First-principles data

Calculations on Hf4BO3 [Pm-3m] with LDA yield a computed band gap of 0.0 eV.

Calculations on hcp Al [P63/mmc] (at 5 GPa) with RPA@r2SCAN yield an enthalpy relative to the bcc structure of -87.62 meV/atom.

With r2SCAN, we obtain for Hf3S [P6322] a volume of 21 Å³/atom.

With PBEsol+SOC, we obtain for Zn2Pu [Fd-3m] a net moment of 1.6 μB/atom.